- In<sub>2</sub>Ga<sub>2</sub>SSe<sub>3</sub> in Pm, -3% (001) biaxial strain: r2SCAN+D3(BJ) longest S–neighbour distance in the first coordination sphere 2.538 angstrom, strain along the (001) plane normal 1.825 %
- Pb<sub>3</sub>S<sub>2</sub>Se in C2/c, -0.8% (001) biaxial strain: r2SCAN meta-GGA longest S–neighbour distance in the first coordination sphere 3.035 angstrom, strain along the (001) plane normal 0.819 %
- ZnGa<sub>2</sub>STe<sub>2</sub>Se in P1, -1.6% (100) biaxial strain: r2SCAN meta-GGA longest S–neighbour distance in the first coordination sphere 2.374 angstrom, strain along the (100) plane normal 1.252 %
- Sn<sub>5</sub>S<sub>2</sub>Te<sub>3</sub> in Cm, -1% (001) biaxial strain: DFT (PBEsol) longest S–neighbour distance in the first coordination sphere 2.904 angstrom, strain along the (001) plane normal 1.096 %
- selenium monosulfide in P1, +1.5% (010) biaxial strain: HSE06+D3 longest S–neighbour distance in the first coordination sphere 2.214 angstrom, strain along the (010) plane normal -1.474 %
- As<sub>4</sub>S<sub>3</sub>O in P1, +1.5% (001) biaxial strain: r2SCAN+D3(BJ) longest S–neighbour distance in the first coordination sphere 2.337 angstrom, strain along the (001) plane normal -0.958 %
- monoclinic Bi₂Sb₂SSeTe₄ in Cm, No. 8, +2% uniaxial strain along [001]: r2SCAN+D3(BJ) longest S–neighbour distance in the first coordination sphere 2.824 angstrom, mean ε<sub>trans</sub> -0.648 %
- Cd<sub>5</sub>S<sub>4</sub>Se in Cm, uniaxially strained by +4.5% along [010]: HSE06 hybrid DFT longest S–neighbour distance in the first coordination sphere 2.579 angstrom, mean ε<sub>trans</sub> -1.627 %
- Al<sub>4</sub>Se<sub>3</sub>S<sub>3</sub> in Cm, uniaxially strained by -0.5% along [001]: r2SCAN+D3(BJ) longest S–neighbour distance in the first coordination sphere 2.370 angstrom, mean ε<sub>trans</sub> 0.117 %
- Sb<sub>2</sub>AsS<sub>2</sub> in C2/m, at p = 2 GPa: r2SCAN+D3(BJ) longest S–neighbour distance in the first coordination sphere 2.687 angstrom, relative volume variation -5.252 %
- CsPSSe<sub>2</sub> in Immm, uniaxially strained by -0.8% along [100]: HSE06 hybrid DFT longest S–neighbour distance in the first coordination sphere 2.141 angstrom, mean ε<sub>trans</sub> 0.093 %
- Se5S3 in P1, at 4 GPa: HSE06+D3 longest S–neighbour distance in the first coordination sphere 2.271 angstrom, relative volume variation -22.72 %
- Cs2SrMg2S4 in C2/m, +1.6% biaxial strain in the (001) plane: HSE06 hybrid DFT longest S–neighbour distance in the first coordination sphere 2.523 angstrom, strain along the (001) plane normal -0.841 %
- LiS8 in P-1, at 1.5 GPa: rVV10 longest S–neighbour distance in the first coordination sphere 1.931 angstrom, relative volume variation -5.379 %
- Cu<sub>2</sub>Al<sub>2</sub>S<sub>3</sub>Te in C2, +0.75% (100) biaxial strain: r2SCAN meta-GGA longest S–neighbour distance in the first coordination sphere 2.354 angstrom, strain along the (100) plane normal -0.903 %
- monoclinic CdCu₂GeSSe₃ in No. 8, at 4 GPa: r2SCAN meta-GGA longest S–neighbour distance in the first coordination sphere 2.524 angstrom, relative volume variation -5.149 %